First-principles data

Crystal & Space group & Case & Method & Density of states within about 0.2 eV of the Fermi level [states/eV per atom] \\
\hline
barium gallium germanide (Ba$_{3}$Ga$_{2}$Ge$_{2}$) & #71 & under biaxial strain of +2.4% in the (001) plane & DFT-LDA & 0.340 \\